With r2SCAN+rVV10, we obtain for a surface O atom (bonded to 3 Ru, and to Hf of the adsorbate; 0.2 Å above the adsorbate-free surface's top heavy atom) beside the adsorbed product of the step Hf(NMe2)4 → Hf(NMe2)3* + NMe2* on Ru(0001), with a quarter layer of O in hcp hollows (2×2) (coverage 0.99 per nm²) (remark: the product may have lower forms) a shortest bond length O-Ru of 2.08 Å, a longest bond length O-Ru of 2.10 Å and a bond length O-Hf (to the adsorbate) of 2.12 Å.